Computed values

| compound | space group | case | functional | result |
|---|---|---|---|---|
| MoSTe | - | sheet | DFT (PBE) | calculated bandgap 0.21 eV |
| Mg₄As₂S | P6̄m2, #187 | - | PBEsol+SOC | mean atomic volume 26.0 Å3/atom |
| Mg4GeSiO8 | F-43m | on the lattice of Mg4SnSiO8 | AM05 | calculated lowest direct band-gap energy E_dir 3.409 eV |
| PtNi₅ | P2/m, #10 | under uniaxial strain of +2.25% in the [010] direction | DFT (PBE) | unit-cell parameter a 4.349 Å; b-axis length 2.664 Å; c lattice constant 6.182 Å; ρ_calc 11.33 g/cm³; ⟨dNN⟩ 2.494 Å; shortest Ni–X distance (X in the first shell) 2.466 Å |